We ran DFT-HSE06 on the (110) surface of CdHgTe2 (Pmc21) (11.9 Å film) and found that its valence band maximum below the vacuum level is 5.54 eV.
When cubic MoSi3C4 (P-43m) is calculated with DFT-PBE (remark: not the ground state; doubtful), the magnetization M is 0.21 Bohr magnetons per atom.